1. orthorhombic Ag3Al2Au8 (space group #65), Ge(Al), 1 out of 4: PBEsol density of states within about 0.4 eV of the Fermi level 0.318 states/eV per atom
2. hexagonal BNbNi (space group #189): SOGGA (remark: doubtful: the average over energy may be far from the value at the Fermi level itself, and can even change the other way) density of states within about 0.4 eV of the Fermi level 0.587 states/eV per atom